First-principles data

Crystal, Symmetry, Method, Field gradient Vzz (Mg) [×10²¹ V/m²], Field gradient's asymmetry (Mg), Quadrupole coupling size (Mg) [MHz], Highest NQR line (Mg) [MHz], Field gradient Vzz (Ga) [×10²¹ V/m²], Field gradient's asymmetry (Ga)
Mg₃PtGa₃Si₂, P-62m, DFT (r2SCAN), -0.76, 0.20, 3.64, 1.09, -2.83, 0.86